DFT results

formula & space group & functional & result \\
\hline
NpCdO4 & C2/m & r2SCAN, with HSE06's ε∞ & highest phonon frequency at Γ with the non-analytical term correction 720 cm^-1; birefringence Δn at zero frequency 1.298 \\
Gd3Ga5O12 garnet & - & r2SCAN, with HSE06's ε∞ & highest phonon frequency at Γ with the non-analytical term correction 734 cm^-1 \\
Gd2W3O12 & Pbcn & r2SCAN+U, with HSE06's ε∞ & highest phonon frequency at Γ with the non-analytical term correction 1013 cm^-1; birefringence Δn at zero frequency 0.0821 \\
Ni3Mo2O11Te & C2/m & r2SCAN, with HSE06's ε∞ & highest phonon frequency at Γ with the non-analytical term correction 970 cm^-1 \\
Ti2MnMgO6 & R3 & r2SCAN+U, with HSE06's ε∞ & highest phonon frequency at Γ with the non-analytical term correction 791 cm^-1; birefringence Δn at zero frequency 1.01 \\
AlTi2O5 & Cmc21 & r2SCAN+U, with HSE06's ε∞ & highest phonon frequency at Γ with the non-analytical term correction 900 cm^-1 \\
V4NiCuO12 & C2 & r2SCAN+U, with HSE06's ε∞ & highest phonon frequency at Γ with the non-analytical term correction 1041 cm^-1; birefringence Δn at zero frequency 0.92 \\
wolframite-type nickel tungstate & - & r2SCAN, with HSE06's ε∞ & highest phonon frequency at Γ with the non-analytical term correction 895 cm^-1; largest principal refractive index 2.32 \\